Computed values

Ti3Ta2NbW3Al3 (space group Imm2) by DFT-r2SCAN => mixing energy relative to TiNbWAl and TiTaWAl in the F-43m structure -0.134 meV atom⁻¹